| compound | case | method | remark | atoms-in-molecules (AIM) charge on C in the ground state [e] | QTAIM charge of C in the presence of the core hole, including the hole's charge [e] | number of electrons gained by the adsorbate on core-hole formation from Bader analysis, which overestimates the charge transfer | range of initial-state C 1s core-level shifts among like atoms (max − min) [eV] |
|---|---|---|---|---|---|---|---|
| SiO₂ (amorphous, Si-CH₃ coverage 4.1 nm⁻²) | C atom (in a molecule with no bond to the surface; bonded to 3 H and C; one of 3 alike) of intact adsorbed dicobalt hexacarbonyl tert-butylacetylene, surface coverage 0.69 nm⁻² | r2SCAN on r2SCAN+rVV10 geometries | one small patch, and a learned potential made the glass | -0.02 | -1.13 | 0.03 | 0.13 |